Benchmark for SmCo12B6 (R-3m)

Lattice constant c: calculated: PBE 7.418 Å | experiment: 7.458 Å (SrNi12B6 type, 298 K)
Lattice constant a: calculated: PBE 9.403 Å | experiment: 9.47 Å (SrNi12B6 type); 9.471 Å (SrNi12B6 type, 298 K)